First-principles data

YScO₃(100) [Pnma] with a ZnS(100) [F4̄3m] overlayer, lattice match 2 by r2SCAN+rVV10 -> work of separation 0.924 J/m², shortest distance across 1.95 Å, interface dipole 1.01 eV
InGaAs₂(001)/Rh interface by r2SCAN with HSE06 band edges (remark: this method failed a lab check: a barrier's change between two contacts on one III–V crystal; this method failed a lab check: a barrier's change between two nitrides or other such compounds on Si or Ge) -> electron barrier 0.0788 eV, hole barrier 0.440 eV
Fm-3m CdF2(110) on P42/mnm SnO2(110), fit 3 by r2SCAN+rVV10 with HSE06 band edges -> valence offset (film less substrate) -2.34 eV, conduction offset (film less substrate) 0.0293 eV
VTe₂ contact to 1L-PtTe₂ by r2SCAN+rVV10 with HSE06 band edges (remark: this method failed a lab check: a barrier's change between two contacts, against spectra) -> electron barrier 0.678 eV, hole barrier -0.0273 eV
In₂AsP(110)/TiGe₂ interface by r2SCAN -> interface energy 0.977 J/m²
ZnBe₂Ni₄ in I4mm by r2SCAN -> largest atomic moment 0.14 μB, magnetisation 0.03 T, size of the spin polarisation at Fermi level 19 %
AlPtHf₆Sb in P6̄, (123̄1) face by r2SCAN -> surface energy 2.0 J/m2
Si₀.₁₂₅Ge₀.₇₅Sn₀.₁₂₅/Si heterostructure, (001) orientation, at the in-plane lattice constant of Ge by HSE06 + SOC -> electron barrier from the first layer into the second -0.754 eV, hole barrier from the first layer into the second 0.613 eV, theoretical first layer's gap 0.609 eV, theoretical second layer's gap 0.469 eV
AuPt on top of Al₂O₃ by r2SCAN (remark: a learned potential made the glass) -> work function of the parted electrode 5.29 eV, unrelaxed work of separation 0.828 J/m²
Al(111) [Fm3̄m]/La₂SiO₅(100) [P2₁/c] by r2SCAN+rVV10 with HSE06 band edges (remark: this method failed a lab check: a barrier's change between two metals on one substrate) -> electron barrier 2.01 eV, hole barrier 4.23 eV
SnO(001) [P4/nmm] with a PbSe(100) [Fm3̄m] overlayer by r2SCAN+rVV10 -> work of separation 0.327 J/m², shortest distance across 3.53 Å, interface dipole 0.157 eV
SrS(100) [Fm3̄m] with an Y₃Ge₄(001) [Cmcm] overlayer by r2SCAN+rVV10 -> shortest distance across 2.86 Å, interface dipole 1.07 eV